Crystal & Symmetry & Case & Theory & Result & experimental value \\
\hline
FrFe2Cl7 & P21/m & - & r²SCAN+U & density ρ 3.45 g/cc; formation energy with respect to competing phases 22 meV/atom & - \\
MoAgAsS & P3m1 & - & AFQMC on cohesion (with the RPA's size correction) & AFQMC cohesive energy 4.35 eV atom⁻¹; correlation fraction of the cohesive energy (E_coh^corr/E_coh) 81 % & - \\
Sr₄CoFeN₄ & P2₁/m & - & r²SCAN & formation energy per atom -0.70 eV atom⁻¹ & - \\
W₂MoN₅ & Cmcm & - & r²SCAN & density ρ 9.24 g/cc; cohesive energy per atom 6.01 eV atom⁻¹; Fermi-level density of states 0.30 per eV per atom & - \\
ScCo2 & Fd-3m & - & r²SCAN & net magnetic moment μ 0.70 μB/atom & - \\
Ti3S4F & C2/m & - & r²SCAN+rVV10 & density ρ 3.61 g/cc; formation energy with respect to competing phases 106 meV/atom; cohesive energy per atom 5.39 eV atom⁻¹; Fermi-level density of states 0.49 per eV per atom & - \\
Th3P4-type Sm₃S₄ & - & (1 1 1) surface plane & r²SCAN & surface energy 0.72 J m-2 & - \\
Sr₃Lu₂Fe₂Nb₂As₂N₆S & I4/mmm & - & r²SCAN & mean atomic volume 16.8 A^3/atom & - \\
YGe₃N₅ & P6̄m2 & - & r²SCAN & mean atomic volume 12.0 A^3/atom & - \\
MgSiO₃ & Pnma & - & HSE06 & calculated band gap 6.53 eV & MgSiO3 (enstatite, Pbca): band gap 8.8 eV (300 K, normal-incidence specular reflectance) \\
RuTeS & P213 & - & r²SCAN+rVV10 & calculated band gap 0.70 eV & - \\
BaZnSbTe4 & Pccm & - & r²SCAN & calculated smallest direct gap 0.78 eV & - \\